Relaxed structures from a DFT study of Co on C's site in C (Fd-3m)

They can include metastable forms and reference structures, such as a clean host or a free molecule. Learned potentials proposed many of the starting structures, and made any amorphous part.

A periodic cell (C215Co, charge -2, net moment 3 μB), relaxed in HSE06:
216
Lattice="0 0 10.6793 0 -10.6793 0 10.6793 0 0" pbc="T T T"
C 4.141 -6.81 0.309
C 2.089 -4.759 0.309
C 0.442 -10.236 0.445
C 4.006 -10.236 0.444
C 7.572 -10.241 0.446
C 2.227 -8.455 0.447
C 5.813 -8.483 0.448
C 9.343 -8.457 0.445
C 0.444 -6.672 0.447
C 7.566 -6.676 0.444
C 5.785 -4.897 0.447
C 9.343 -4.894 0.444
C 0.416 -3.086 0.448
C 4.002 -3.114 0.447
C 7.567 -3.112 0.445
C 2.224 -1.333 0.444
C 5.788 -1.333 0.445
C 9.337 -1.328 0.446
C 6.69 -9.36 1.331
C 10.219 -9.36 1.338
C 3.115 -9.344 1.335
C 4.923 -7.592 1.31
C 8.455 -7.565 1.335
Co 3.115 -5.785 1.335
C 6.674 -5.785 1.335
C 10.235 -5.785 1.335
C 1.307 -3.977 1.31
C 8.454 -4.004 1.335
C 3.115 -2.225 1.335
C 6.69 -2.209 1.338
C 10.219 -2.209 1.331
C 1.334 -0.445 1.335
C 4.896 -0.445 1.335
C 8.455 -0.445 1.335
C 1.307 -7.592 1.36
C 4.923 -3.977 1.36
C 2.224 -10.236 2.226
C 5.788 -10.236 2.225
C 9.337 -10.241 2.224
C 0.416 -8.483 2.221
C 4.002 -8.455 2.222
C 7.567 -8.457 2.225
C 5.785 -6.672 2.222
C 9.343 -6.676 2.226
C 0.444 -4.897 2.222
C 7.566 -4.894 2.226
C 2.227 -3.114 2.222
C 5.813 -3.086 2.221
C 9.342 -3.112 2.225
C 0.442 -1.333 2.225
C 4.006 -1.333 2.226
C 7.572 -1.328 2.224
C 2.089 -6.811 2.361
C 4.141 -4.759 2.361
C 1.33 -9.354 3.12
C 4.892 -9.344 3.112
C 8.453 -9.346 3.116
C 3.09 -7.592 3.143
C 6.674 -7.562 3.112
C 10.224 -7.57 3.12
C 1.307 -5.809 3.143
C 4.923 -5.76 3.143
C 8.454 -5.785 3.116
C 3.14 -3.977 3.143
C 6.685 -4 3.12
C 10.235 -4.007 3.112
C 1.337 -2.226 3.112
C 4.9 -2.215 3.12
C 8.456 -2.223 3.116
C 3.115 -0.445 3.116
C 6.677 -0.443 3.116
C 10.232 -0.447 3.116
C 0.443 -10.239 4.007
C 4.005 -10.236 4.008
C 7.564 -10.234 4.005
C 2.228 -8.483 4.033
C 5.783 -8.452 4.003
C 9.34 -8.457 4.007
C 0.416 -6.671 4.033
C 4.002 -6.672 4.005
C 7.566 -6.675 4.008
C 2.227 -4.897 4.005
C 5.813 -4.898 4.033
C 9.343 -4.895 4.008
C 0.447 -3.117 4.003
C 4.001 -3.086 4.033
C 7.569 -3.112 4.007
C 2.225 -1.333 4.008
C 5.787 -1.33 4.007
C 9.345 -1.336 4.005
C 3.111 -9.36 4.91
C 6.673 -9.343 4.894
C 10.233 -9.346 4.896
C 1.33 -7.57 4.905
C 4.892 -7.562 4.894
C 8.453 -7.566 4.897
C 3.115 -5.785 4.894
C 6.69 -5.781 4.91
C 10.219 -5.788 4.91
C 1.337 -4.007 4.894
C 4.9 -4 4.905
C 8.456 -4.003 4.897
C 3.118 -2.209 4.91
C 6.676 -2.224 4.896
C 10.236 -2.226 4.894
C 1.333 -0.447 4.897
C 4.896 -0.443 4.897
C 8.454 -0.445 4.895
C 2.226 -10.241 5.792
C 5.785 -10.234 5.784
C 9.344 -10.235 5.785
C 0.443 -8.457 5.789
C 4.005 -8.457 5.787
C 7.564 -8.455 5.784
C 2.224 -6.676 5.786
C 5.788 -6.675 5.787
C 9.337 -6.674 5.792
C 0.442 -4.895 5.787
C 4.006 -4.894 5.786
C 7.572 -4.895 5.792
C 2.225 -3.112 5.787
C 5.787 -3.112 5.789
C 9.345 -3.114 5.784
C 0.445 -1.336 5.784
C 4.004 -1.328 5.792
C 7.565 -1.335 5.785
C 1.334 -9.346 6.676
C 4.896 -9.346 6.673
C 8.455 -9.345 6.675
C 3.115 -7.565 6.675
C 6.677 -7.566 6.673
C 10.232 -7.566 6.676
C 1.334 -5.785 6.675
C 4.896 -5.785 6.675
C 8.455 -5.785 6.675
C 3.115 -4.004 6.675
C 6.677 -4.003 6.676
C 10.232 -4.003 6.673
C 1.333 -2.223 6.673
C 4.896 -2.223 6.676
C 8.454 -2.225 6.675
C 3.115 -0.445 6.675
C 6.675 -0.445 6.675
C 10.234 -0.445 6.675
C 0.445 -10.234 7.565
C 4.004 -10.241 7.557
C 7.565 -10.235 7.564
C 2.225 -8.457 7.563
C 5.787 -8.457 7.56
C 9.345 -8.455 7.565
C 0.442 -6.675 7.563
C 4.006 -6.676 7.563
C 7.572 -6.674 7.557
C 2.224 -4.894 7.563
C 5.788 -4.895 7.563
C 9.337 -4.895 7.557
C 0.443 -3.112 7.56
C 4.005 -3.112 7.563
C 7.564 -3.114 7.565
C 2.226 -1.328 7.557
C 5.785 -1.336 7.565
C 9.344 -1.335 7.564
C 3.118 -9.36 8.439
C 4.9 -7.57 8.445
C 6.69 -5.788 8.439
C 10.219 -5.781 8.439
C 1.33 -4 8.445
C 3.111 -2.209 8.439
C 6.676 -9.346 8.453
C 10.236 -9.343 8.456
C 1.337 -7.562 8.455
C 8.456 -7.566 8.453
C 3.115 -5.785 8.455
C 4.892 -4.007 8.455
C 8.453 -4.003 8.453
C 6.673 -2.226 8.456
C 10.233 -2.224 8.453
C 1.334 -0.443 8.453
C 4.896 -0.447 8.453
C 8.455 -0.445 8.454
C 2.225 -10.236 9.341
C 5.787 -10.239 9.342
C 9.345 -10.234 9.344
C 0.447 -8.452 9.347
C 4.001 -8.483 9.316
C 7.569 -8.457 9.342
C 2.227 -6.672 9.344
C 5.813 -6.671 9.316
C 9.343 -6.675 9.341
C 0.416 -4.898 9.316
C 4.002 -4.897 9.344
C 7.567 -4.895 9.341
C 2.228 -3.086 9.316
C 5.783 -3.117 9.347
C 9.34 -3.112 9.342
C 0.443 -1.33 9.342
C 4.005 -1.333 9.341
C 7.564 -1.336 9.344
C 4.9 -9.354 10.229
C 1.337 -9.344 10.237
C 8.456 -9.346 10.233
C 3.14 -7.592 10.206
C 6.685 -7.57 10.229
C 10.235 -7.562 10.237
C 1.307 -5.76 10.206
C 4.923 -5.809 10.206
C 8.455 -5.785 10.233
C 3.09 -3.977 10.206
C 6.674 -4.007 10.237
C 10.224 -4 10.229
C 1.33 -2.215 10.229
C 4.892 -2.226 10.237
C 8.453 -2.223 10.233
C 3.115 -0.445 10.233
C 6.677 -0.447 10.233
C 10.232 -0.443 10.233

A periodic cell (C215Co, charge -1, net moment 2 μB), relaxed in HSE06:
216
Lattice="0 0 10.6793 0 -10.6793 0 10.6793 0 0" pbc="T T T"
C 2.103 -4.773 0.279
C 0.441 -10.239 0.444
C 4.005 -10.235 0.445
C 7.567 -10.236 0.445
C 2.22 -8.462 0.449
C 5.798 -8.468 0.449
C 9.341 -8.458 0.445
C 4.082 -6.752 0.368
C 0.441 -6.675 0.444
C 7.566 -6.675 0.445
C 5.792 -4.89 0.449
C 9.343 -4.894 0.442
C 0.423 -3.093 0.441
C 4.006 -3.111 0.444
C 7.569 -3.11 0.444
C 2.225 -1.334 0.442
C 5.789 -1.331 0.445
C 9.339 -1.329 0.444
C 6.681 -9.351 1.335
C 10.217 -9.363 1.337
C 3.114 -9.348 1.336
C 4.908 -7.578 1.331
C 8.454 -7.566 1.335
C 6.678 -5.783 1.336
C 10.234 -5.788 1.332
C 1.314 -3.984 1.308
C 8.457 -4.004 1.334
C 3.118 -2.225 1.332
C 6.693 -2.208 1.337
C 10.224 -2.215 1.33
C 1.334 -0.447 1.334
C 4.896 -0.444 1.335
C 8.454 -0.444 1.335
C 1.301 -7.607 1.354
Co 3.07 -5.74 1.38
C 4.937 -3.97 1.354
C 2.223 -10.239 2.226
C 5.787 -10.236 2.226
C 9.337 -10.243 2.224
C 0.413 -8.489 2.222
C 4.001 -8.462 2.23
C 7.566 -8.457 2.226
C 5.792 -6.671 2.23
C 9.343 -6.678 2.225
C 0.447 -4.902 2.217
C 7.57 -4.893 2.226
C 2.232 -3.116 2.217
C 5.819 -3.083 2.222
C 9.346 -3.114 2.223
C 0.444 -1.336 2.223
C 4.008 -1.334 2.225
C 7.573 -1.328 2.224
C 2.103 -6.841 2.347
C 4.171 -4.773 2.347
C 1.329 -9.359 3.121
C 4.894 -9.347 3.116
C 8.453 -9.348 3.116
C 3.096 -7.607 3.149
C 6.677 -7.564 3.116
C 10.225 -7.574 3.118
C 1.314 -5.811 3.136
C 4.937 -5.766 3.149
C 8.457 -5.786 3.116
C 3.142 -3.984 3.136
C 6.689 -3.999 3.121
C 10.238 -4.009 3.11
C 1.339 -2.229 3.11
C 4.904 -2.215 3.118
C 8.459 -2.224 3.115
C 3.116 -0.447 3.116
C 6.678 -0.443 3.116
C 10.233 -0.45 3.115
C 0.443 -10.242 4.007
C 4.006 -10.239 4.009
C 7.564 -10.234 4.006
C 2.227 -8.489 4.036
C 5.784 -8.454 4.005
C 9.34 -8.459 4.008
C 0.423 -6.679 4.026
C 4.006 -6.675 4.008
C 7.569 -6.675 4.009
C 2.232 -4.902 4.003
C 5.819 -4.897 4.036
C 9.346 -4.896 4.006
C 0.449 -3.119 4
C 4.009 -3.093 4.026
C 7.573 -3.112 4.007
C 2.227 -1.336 4.006
C 5.789 -1.331 4.008
C 9.347 -1.337 4.005
C 3.112 -9.363 4.912
C 6.674 -9.344 4.896
C 10.233 -9.348 4.896
C 1.331 -7.574 4.904
C 4.895 -7.565 4.897
C 8.454 -7.567 4.897
C 3.118 -5.788 4.895
C 6.693 -5.782 4.912
C 10.224 -5.79 4.905
C 1.339 -4.009 4.891
C 4.904 -4.001 4.904
C 8.459 -4.004 4.896
C 3.12 -2.215 4.905
C 6.678 -2.224 4.896
C 10.237 -2.228 4.892
C 1.334 -0.45 4.896
C 4.897 -0.444 4.897
C 8.455 -0.446 4.895
C 2.226 -10.243 5.792
C 5.785 -10.233 5.786
C 9.344 -10.236 5.785
C 0.442 -8.459 5.789
C 4.005 -8.458 5.788
C 7.564 -8.455 5.786
C 2.225 -6.678 5.786
C 5.789 -6.675 5.788
C 9.339 -6.676 5.79
C 0.444 -4.896 5.783
C 4.008 -4.894 5.786
C 7.573 -4.895 5.792
C 2.227 -3.114 5.783
C 5.789 -3.112 5.789
C 9.347 -3.115 5.782
C 0.445 -1.337 5.782
C 4.006 -1.329 5.79
C 7.566 -1.334 5.785
C 1.333 -9.348 6.676
C 4.896 -9.345 6.676
C 8.454 -9.345 6.675
C 3.115 -7.566 6.675
C 6.675 -7.566 6.676
C 10.232 -7.567 6.676
C 1.334 -5.786 6.672
C 4.896 -5.785 6.675
C 8.454 -5.785 6.676
C 3.116 -4.004 6.672
C 6.678 -4.003 6.676
C 10.233 -4.004 6.67
C 1.334 -2.224 6.67
C 4.897 -2.222 6.676
C 8.455 -2.225 6.674
C 3.115 -0.444 6.676
C 6.675 -0.444 6.675
C 10.234 -0.446 6.674
C 0.444 -10.234 7.565
C 4.004 -10.236 7.562
C 7.564 -10.234 7.565
C 2.223 -8.457 7.563
C 5.785 -8.455 7.564
C 9.343 -8.455 7.566
C 0.441 -6.675 7.56
C 4.005 -6.675 7.563
C 7.567 -6.674 7.562
C 2.223 -4.893 7.56
C 5.787 -4.893 7.563
C 9.337 -4.895 7.556
C 0.443 -3.112 7.557
C 4.006 -3.11 7.56
C 7.564 -3.113 7.565
C 2.226 -1.328 7.556
C 5.785 -1.334 7.566
C 9.344 -1.334 7.563
C 3.115 -9.351 8.448
C 6.681 -5.785 8.448
C 10.217 -5.782 8.436
C 1.329 -3.999 8.44
C 3.112 -2.208 8.436
C 6.674 -9.344 8.455
C 10.233 -9.344 8.455
C 1.334 -7.564 8.452
C 4.896 -7.565 8.451
C 8.453 -7.566 8.454
C 3.114 -5.783 8.451
C 4.894 -4.004 8.452
C 8.453 -4.003 8.451
C 6.674 -2.224 8.455
C 10.233 -2.224 8.451
C 1.333 -0.443 8.451
C 4.896 -0.443 8.454
C 8.454 -0.444 8.454
C 2.223 -10.236 9.342
C 5.785 -10.234 9.344
C 9.343 -10.233 9.344
C 0.445 -8.454 9.345
C 4.001 -8.468 9.331
C 7.565 -8.455 9.344
C 2.22 -6.671 9.337
C 5.798 -6.671 9.331
C 9.341 -6.675 9.341
C 0.413 -4.897 9.31
C 4.001 -4.89 9.337
C 7.566 -4.893 9.342
C 2.227 -3.083 9.31
C 5.784 -3.114 9.345
C 9.34 -3.112 9.34
C 0.442 -1.331 9.34
C 4.005 -1.331 9.341
C 7.564 -1.334 9.344
C 1.334 -9.347 10.235
C 4.896 -9.348 10.233
C 8.453 -9.345 10.233
C 3.119 -7.578 10.221
C 6.678 -7.565 10.233
C 10.232 -7.565 10.234
C 1.301 -5.766 10.192
C 4.908 -5.788 10.221
C 8.454 -5.785 10.233
C 3.096 -3.97 10.192
C 6.677 -4.004 10.235
C 10.225 -4.001 10.225
C 1.331 -2.215 10.225
C 4.895 -2.223 10.234
C 8.454 -2.222 10.232
C 3.115 -0.444 10.233
C 6.675 -0.443 10.233
C 10.232 -0.444 10.232

A periodic cell (C215Co, net moment 1 μB), relaxed in HSE06:
216
Lattice="0 0 10.6793 0 -10.6793 0 10.6793 0 0" pbc="T T T"
C 2.129 -4.731 0.281
C 0.441 -10.236 0.446
C 4.006 -10.236 0.445
C 7.567 -10.236 0.445
C 2.225 -8.464 0.45
C 5.799 -8.471 0.446
C 9.344 -8.455 0.447
C 4.094 -6.757 0.362
C 7.566 -6.675 0.445
C 5.788 -4.894 0.444
C 9.344 -4.893 0.443
C 0.422 -3.088 0.439
C 4.003 -3.101 0.437
C 7.566 -3.113 0.444
C 2.223 -1.33 0.442
C 5.787 -1.331 0.443
C 9.338 -1.329 0.444
C 0.449 -6.669 0.451
C 3.116 -9.35 1.338
C 6.682 -9.352 1.335
C 10.223 -9.356 1.338
C 4.91 -7.583 1.333
C 8.455 -7.565 1.336
Co 3.011 -5.785 1.335
C 6.675 -5.785 1.335
C 10.236 -5.785 1.335
C 1.317 -3.971 1.315
C 4.91 -3.986 1.337
C 8.455 -4.004 1.334
C 3.116 -2.219 1.331
C 6.682 -2.217 1.334
C 10.223 -2.213 1.332
C 1.333 -0.445 1.335
C 4.897 -0.445 1.335
C 8.452 -0.445 1.335
C 1.317 -7.599 1.355
C 2.223 -10.24 2.228
C 5.787 -10.238 2.227
C 9.338 -10.24 2.226
C 0.422 -8.481 2.231
C 4.003 -8.468 2.233
C 7.566 -8.457 2.226
C 5.788 -6.675 2.225
C 9.344 -6.676 2.227
C 0.449 -4.9 2.219
C 7.566 -4.895 2.225
C 2.225 -3.106 2.22
C 5.799 -3.099 2.223
C 9.344 -3.114 2.223
C 0.441 -1.333 2.224
C 4.006 -1.333 2.225
C 7.567 -1.333 2.225
C 4.094 -4.812 2.308
C 2.129 -6.838 2.388
C 1.33 -9.36 3.125
C 4.896 -9.351 3.118
C 8.452 -9.347 3.117
C 6.675 -7.566 3.116
C 10.226 -7.571 3.121
C 1.317 -5.804 3.149
C 4.91 -5.783 3.134
C 8.455 -5.786 3.115
C 3.119 -3.988 3.132
C 6.679 -4.003 3.116
C 10.238 -4.007 3.112
C 1.334 -2.223 3.113
C 4.897 -2.22 3.116
C 8.455 -2.226 3.115
C 3.115 -0.447 3.117
C 6.676 -0.446 3.116
C 10.231 -0.448 3.117
C 3.106 -7.619 3.169
C 0.44 -10.242 4.009
C 4.005 -10.241 4.01
C 7.564 -10.236 4.006
C 2.225 -8.495 4.045
C 5.784 -8.456 4.007
C 9.339 -8.459 4.009
C 0.422 -6.681 4.031
C 4.003 -6.683 4.018
C 7.566 -6.676 4.007
C 2.225 -4.9 4.014
C 5.799 -4.896 4.021
C 9.344 -4.896 4.005
C 0.446 -3.117 4.003
C 4.006 -3.1 4.02
C 7.567 -3.115 4.005
C 2.224 -1.335 4.007
C 5.787 -1.334 4.006
C 9.343 -1.337 4.005
C 3.113 -9.366 4.916
C 6.674 -9.346 4.896
C 10.232 -9.348 4.898
C 1.33 -7.575 4.91
C 4.896 -7.568 4.901
C 8.452 -7.567 4.898
C 3.116 -5.788 4.901
C 6.682 -5.785 4.902
C 10.223 -5.788 4.906
C 1.334 -4.006 4.896
C 4.897 -4.003 4.9
C 8.455 -4.005 4.894
C 3.115 -2.218 4.901
C 6.676 -2.225 4.894
C 10.234 -2.226 4.893
C 1.333 -0.449 4.898
C 4.896 -0.447 4.897
C 8.454 -0.446 4.895
C 2.224 -10.244 5.794
C 5.785 -10.235 5.785
C 9.343 -10.236 5.786
C 0.44 -8.459 5.792
C 4.005 -8.46 5.791
C 7.564 -8.456 5.786
C 2.223 -6.678 5.79
C 5.787 -6.676 5.788
C 9.338 -6.676 5.791
C 0.441 -4.895 5.786
C 4.006 -4.895 5.786
C 7.567 -4.895 5.786
C 2.224 -3.113 5.785
C 5.787 -3.113 5.786
C 9.343 -3.115 5.782
C 0.443 -1.336 5.783
C 4.005 -1.332 5.787
C 7.564 -1.335 5.784
C 1.333 -9.347 6.678
C 4.896 -9.346 6.676
C 8.454 -9.345 6.676
C 3.115 -7.567 6.677
C 6.676 -7.566 6.676
C 10.231 -7.566 6.678
C 1.333 -5.785 6.675
C 4.897 -5.785 6.675
C 8.452 -5.785 6.675
C 3.115 -4.003 6.672
C 6.676 -4.003 6.673
C 10.231 -4.003 6.671
C 1.333 -2.222 6.671
C 4.896 -2.223 6.673
C 8.454 -2.224 6.673
C 3.114 -0.445 6.675
C 6.675 -0.445 6.675
C 10.233 -0.445 6.675
C 0.443 -10.233 7.566
C 4.005 -10.237 7.562
C 7.564 -10.234 7.565
C 2.224 -8.456 7.565
C 5.787 -8.456 7.564
C 9.343 -8.454 7.567
C 0.441 -6.674 7.563
C 4.006 -6.674 7.563
C 7.567 -6.674 7.563
C 2.223 -4.891 7.559
C 5.787 -4.893 7.561
C 9.338 -4.894 7.559
C 0.44 -3.11 7.557
C 4.005 -3.109 7.558
C 7.564 -3.113 7.563
C 2.224 -1.325 7.555
C 5.785 -1.334 7.564
C 9.343 -1.333 7.563
C 3.115 -9.351 8.448
C 4.897 -7.566 8.449
C 3.116 -5.781 8.449
C 6.682 -5.784 8.447
C 10.223 -5.781 8.443
C 1.33 -3.994 8.439
C 4.896 -4.001 8.448
C 3.113 -2.204 8.433
C 6.676 -9.344 8.455
C 10.234 -9.343 8.456
C 1.334 -7.563 8.453
C 8.455 -7.564 8.455
C 8.452 -4.002 8.452
C 6.674 -2.223 8.453
C 10.232 -2.222 8.451
C 1.333 -0.441 8.451
C 4.896 -0.443 8.453
C 8.454 -0.444 8.454
C 2.224 -10.234 9.343
C 5.787 -10.235 9.343
C 9.343 -10.232 9.344
C 0.446 -8.452 9.346
C 4.006 -8.469 9.33
C 7.567 -8.455 9.344
C 2.225 -6.67 9.335
C 5.799 -6.673 9.328
C 9.344 -6.673 9.344
C 0.423 -4.888 9.318
C 4.003 -4.886 9.331
C 7.566 -4.893 9.342
C 2.225 -3.074 9.304
C 5.785 -3.113 9.343
C 9.339 -3.111 9.34
C 0.44 -1.327 9.34
C 4.005 -1.328 9.339
C 7.564 -1.333 9.343
C 1.334 -9.346 10.236
C 4.897 -9.349 10.233
C 8.455 -9.343 10.234
C 3.119 -7.581 10.218
C 6.679 -7.566 10.233
C 10.238 -7.562 10.237
C 1.317 -5.765 10.2
C 4.91 -5.786 10.216
C 8.455 -5.784 10.234
C 3.106 -3.95 10.18
C 6.675 -4.004 10.233
C 10.226 -3.998 10.228
C 1.33 -2.21 10.224
C 4.896 -2.218 10.231
C 8.452 -2.222 10.232
C 3.115 -0.443 10.232
C 6.676 -0.444 10.233
C 10.231 -0.442 10.233

A periodic cell (C215Co, charge +1), relaxed in HSE06:
216
Lattice="0 0 10.6793 0 -10.6793 0 10.6793 0 0" pbc="T T T"
C 4.117 -6.787 0.333
C 2.113 -4.783 0.333
C 0.442 -10.237 0.445
C 4.006 -10.238 0.443
C 7.569 -10.239 0.444
C 2.225 -8.465 0.445
C 5.806 -8.476 0.439
C 9.342 -8.457 0.445
C 0.435 -6.674 0.445
C 7.568 -6.676 0.443
C 5.795 -4.895 0.445
C 9.341 -4.893 0.443
C 0.424 -3.094 0.44
C 4.004 -3.104 0.445
C 7.567 -3.112 0.445
C 2.223 -1.332 0.443
C 5.787 -1.333 0.445
C 9.34 -1.331 0.444
C 6.684 -9.354 1.335
C 10.225 -9.354 1.335
C 3.115 -9.35 1.335
C 1.311 -7.589 1.337
C 4.919 -7.589 1.333
C 8.454 -7.566 1.335
Co 3.115 -5.785 1.335
C 6.68 -5.785 1.335
C 10.229 -5.785 1.335
C 1.311 -3.981 1.333
C 4.919 -3.981 1.337
C 8.454 -4.003 1.335
C 3.115 -2.219 1.335
C 6.684 -2.216 1.335
C 10.225 -2.216 1.335
C 1.333 -0.445 1.335
C 4.897 -0.445 1.335
C 8.454 -0.445 1.335
C 2.223 -10.238 2.226
C 5.787 -10.237 2.225
C 9.34 -10.238 2.226
C 0.424 -8.476 2.23
C 4.004 -8.465 2.224
C 7.567 -8.457 2.225
C 5.795 -6.674 2.224
C 9.341 -6.676 2.226
C 0.435 -4.895 2.224
C 7.568 -4.893 2.226
C 2.225 -3.105 2.224
C 5.806 -3.094 2.23
C 9.342 -3.112 2.225
C 0.442 -1.333 2.225
C 4.006 -1.332 2.226
C 7.569 -1.331 2.226
C 2.113 -6.787 2.337
C 4.117 -4.783 2.337
C 1.33 -9.353 3.119
C 4.896 -9.348 3.116
C 8.453 -9.347 3.116
C 3.113 -7.589 3.139
C 6.678 -7.566 3.116
C 10.225 -7.569 3.119
C 1.311 -5.787 3.139
C 4.919 -5.782 3.139
C 8.454 -5.785 3.117
C 3.117 -3.981 3.139
C 6.684 -4 3.119
C 10.231 -4.003 3.116
C 1.333 -2.222 3.116
C 4.899 -2.216 3.119
C 8.456 -2.223 3.116
C 3.115 -0.445 3.117
C 6.677 -0.444 3.116
C 10.232 -0.446 3.116
C 0.442 -10.239 4.008
C 4.005 -10.237 4.007
C 7.565 -10.234 4.006
C 2.219 -8.476 4.026
C 5.785 -8.455 4.005
C 9.34 -8.458 4.008
C 0.424 -6.68 4.026
C 4.004 -6.674 4.015
C 7.567 -6.675 4.007
C 2.225 -4.895 4.015
C 5.806 -4.889 4.026
C 9.342 -4.894 4.007
C 0.445 -3.115 4.005
C 4.01 -3.094 4.026
C 7.569 -3.111 4.008
C 2.224 -1.333 4.007
C 5.788 -1.331 4.008
C 9.344 -1.335 4.006
C 3.115 -9.354 4.904
C 6.675 -9.345 4.895
C 10.232 -9.346 4.897
C 1.33 -7.569 4.904
C 4.896 -7.566 4.898
C 8.453 -7.566 4.897
C 3.115 -5.785 4.9
C 6.684 -5.785 4.904
C 10.225 -5.785 4.904
C 1.333 -4.003 4.898
C 4.899 -4 4.904
C 8.456 -4.003 4.897
C 3.115 -2.216 4.904
C 6.676 -2.223 4.897
C 10.234 -2.224 4.895
C 1.333 -0.446 4.897
C 4.896 -0.444 4.897
C 8.454 -0.445 4.896
C 2.224 -10.238 5.789
C 5.786 -10.234 5.785
C 9.344 -10.235 5.786
C 0.442 -8.458 5.789
C 4.005 -8.457 5.787
C 7.565 -8.456 5.785
C 2.223 -6.676 5.788
C 5.787 -6.675 5.787
C 9.34 -6.676 5.789
C 0.442 -4.894 5.787
C 4.006 -4.893 5.788
C 7.569 -4.894 5.789
C 2.224 -3.112 5.787
C 5.788 -3.111 5.789
C 9.344 -3.114 5.785
C 0.444 -1.335 5.785
C 4.006 -1.331 5.789
C 7.565 -1.334 5.786
C 1.333 -9.347 6.676
C 4.896 -9.347 6.673
C 8.454 -9.345 6.675
C 3.115 -7.566 6.675
C 6.677 -7.566 6.673
C 10.232 -7.566 6.676
C 1.333 -5.785 6.675
C 4.897 -5.785 6.675
C 8.454 -5.785 6.675
C 3.115 -4.003 6.675
C 6.677 -4.003 6.676
C 10.232 -4.003 6.673
C 1.333 -2.223 6.673
C 4.896 -2.223 6.676
C 8.454 -2.224 6.675
C 3.115 -0.445 6.675
C 6.675 -0.445 6.675
C 10.233 -0.445 6.675
C 0.444 -10.234 7.565
C 4.006 -10.239 7.56
C 7.565 -10.235 7.564
C 2.224 -8.457 7.562
C 5.788 -8.458 7.56
C 9.344 -8.456 7.565
C 0.442 -6.675 7.562
C 4.006 -6.676 7.561
C 7.569 -6.676 7.56
C 2.223 -4.893 7.561
C 5.787 -4.894 7.562
C 9.34 -4.894 7.56
C 0.442 -3.111 7.56
C 4.005 -3.112 7.562
C 7.565 -3.114 7.565
C 2.224 -1.331 7.56
C 5.786 -1.335 7.565
C 9.344 -1.334 7.564
C 3.115 -9.354 8.445
C 4.899 -7.569 8.446
C 3.115 -5.785 8.449
C 6.684 -5.785 8.445
C 10.225 -5.785 8.445
C 1.33 -4 8.446
C 3.115 -2.216 8.445
C 6.676 -9.346 8.453
C 10.234 -9.345 8.454
C 1.333 -7.566 8.451
C 8.456 -7.566 8.452
C 4.896 -4.003 8.451
C 8.453 -4.003 8.452
C 6.675 -2.224 8.454
C 10.233 -2.223 8.453
C 1.333 -0.444 8.452
C 4.896 -0.446 8.452
C 8.454 -0.445 8.454
C 2.224 -10.237 9.342
C 5.788 -10.239 9.341
C 9.344 -10.234 9.343
C 0.445 -8.455 9.344
C 4.01 -8.476 9.323
C 7.569 -8.458 9.341
C 2.225 -6.674 9.334
C 5.806 -6.68 9.323
C 9.342 -6.675 9.342
C 0.424 -4.889 9.323
C 4.004 -4.895 9.334
C 7.567 -4.894 9.342
C 2.219 -3.094 9.323
C 5.785 -3.115 9.344
C 9.34 -3.111 9.341
C 0.442 -1.331 9.341
C 4.005 -1.333 9.342
C 7.565 -1.335 9.343
C 4.899 -9.353 10.23
C 1.333 -9.348 10.233
C 8.456 -9.347 10.233
C 3.117 -7.589 10.21
C 6.684 -7.569 10.23
C 10.231 -7.566 10.233
C 1.311 -5.782 10.21
C 4.919 -5.787 10.21
C 8.454 -5.785 10.232
C 3.112 -3.981 10.21
C 6.678 -4.003 10.233
C 10.225 -4 10.23
C 1.33 -2.216 10.23
C 4.896 -2.222 10.233
C 8.453 -2.223 10.233
C 3.115 -0.445 10.232
C 6.677 -0.446 10.233
C 10.232 -0.444 10.233
